We ran DD-PBE0 on amorphous InGaZnO4 (quenching rate = 270 K/ps) with one O atom replaced by N (at an O site originally bonded to Ga at 1.84 Å, Zn at 2.05 Å, In at 2.14 Å, Zn at 2.18 Å) (remark: a learned potential made the glass; not checked against measurements, and a related check on crystals missed; a single hole may be bound too weakly; one site in one model) and found that its effective correlation energy U is 0.25 eV.